When Al incorporated on the Co sublattice (AlCo) in orthorhombic Fe<sub>6</sub>CoPt in Pmmm (1 in 4) is calculated with r²SCAN, the lattice constant a is 2.898 Å, the lattice constant b is 4.139 Å, the lattice constant c is 8.258 Å, the mean distance from the doped site to its 8 nearest neighbours is 2.530 Å and the change in volume per atom is 0.861 %.
We ran r²SCAN+D3(BJ) on Si incorporated on the Se sublattice (SiSe) (site 2 of 2) in γ-gallium monoselenide (1 in 14) and found that its lattice constant a is 3.787 Å, its lattice constant c is 23.54 Å, its mean distance from the doped site to its 3 nearest neighbours is 2.346 Å and its change in volume per atom is -0.635 %.
When trigonal Sr<sub>2</sub>Ag<sub>6</sub>Sn in P-3m1 is calculated with r²SCAN, the lattice constant a is 6.043 Å, the lattice constant c is 6.565 Å, the density is 7.527 g/cm³, the mean distance to the nearest neighbour is 2.918 Å and the shortest distance between two atoms is 2.802 Å.
We ran GGA-PBEsol on a Si substitutional (SiNb) in body-centered cubic columbium (1 in 32) and found that its lattice constant a is 3.262 Å, its mean distance from the doped site to its 8 nearest neighbours is 2.802 Å and its change in volume per atom is -1.028 %.
We ran GGA-PBEsol on Co incorporated on the Rh sublattice (CoRh) in tetragonal Nb<sub>2</sub>Ir<sub>9</sub>Rh in P4/mmm (1 in 4) and found that its lattice constant a is 3.857 Å, its lattice constant c is 11.58 Å, its mean distance from the doped site to its 12 nearest neighbours is 2.706 Å and its change in volume per atom is -0.310 %.
When Ge incorporated on the Ga sublattice (GeGa) in hexagonal Ti<sub>6</sub>Ga<sub>2</sub>P in P-62m (1 in 6) is calculated with r²SCAN, the lattice constant a is 6.923 Å, the lattice constant c is 3.434 Å, the mean distance from the doped site to its 9 nearest neighbours is 2.691 Å and the change in volume per atom is -0.254 %.
We ran r²SCAN on Cr3Si-type Ti<sub>3</sub>Pt and found that its lattice constant a is 5.025 Å. Measurements on it find a = 5.032 Å (A15).
We ran r²SCAN on P incorporated on the N sublattice (PN) (site 3 of 3) in rhombohedral Ti<sub>7</sub>C<sub>2</sub>N<sub>5</sub> in R-3m (20% P) and found that its lattice constant a is 3.059 Å, its lattice constant c is 54.06 Å, its mean distance from the doped site to its 6 nearest neighbours is 2.504 Å and its change in volume per atom is 7.956 %.
We ran r²SCAN on Sb incorporated on the Se sublattice (SbSe) in orthorhombic SrLaAgSeTe<sub>2</sub> in Cmcm (1 in 6) and found that its lattice constant a is 4.513 Å, its lattice constant b is 14.80 Å, its lattice constant c is 11.28 Å, its mean distance from the doped site to its 6 nearest neighbours is 3.059 Å and its change in volume per atom is 1.098 %.
We ran r²SCAN on Sn3Ge5Si4 in Cm and found that its lattice constant a is 15.29 Å, its lattice constant b is 4.097 Å and its lattice constant c is 9.803 Å.
We ran HSE on tetragonal Ag<sub>2</sub>TeI<sub>4</sub> in I4/m and found that its lattice constant a is 8.406 Å, its lattice constant c is 7.865 Å, its density is 5.085 g/cm³, its mean distance to the nearest neighbour is 2.892 Å and its shortest distance between two atoms is 2.878 Å.
When Cr substituting for V (site 4 of 4) in V15Ru in Pm-3m (1 in 30) is calculated with r²SCAN, the lattice constant a is 5.949 Å, the mean distance from the doped site to its 8 nearest neighbours is 2.537 Å and the change in volume per atom is -0.515 %.